According to r2SCAN+D3(BJ), AgNCS (P21/m) has an average distance from S to the nearest atom of 1.632 Å. At the TM level, the neutral v_Nb defect in hexagonal VNbCSn (P-6m2, hexagonal) (32-atom supercell, referenced to the pure elements) (remark: doubtful: it includes the strain energy of another functional's geometry) shows an E_form of 3.3 eV.